## hexagonal MoSi₂(10-11), Si-terminated, with one Si at 2.7 Å depth replaced by Rh
rev-vdW-DF2 results
signed vertical distance of Rh above the clean slab's top atoms: -2.55 angstrom
off-site relaxation distance of rhodium: 0.20 angstrom
d_min(Rh–Si): 2.50 angstrom
d_min(Rh–Mo): 2.58 angstrom
atoms-in-molecules (AIM) charge of rhodium: -0.80 e
greatest distance moved by a host atom: 0.26 angstrom